Calculated properties

* monoclinic NbWMoSe6 in Cm, #8: GFN1-xTB (tight binding) computed band gap 0.00 eV
* orthorhombic SrYNaSe3 in Cmcm, #63: HSE06 computed band gap 2.50 eV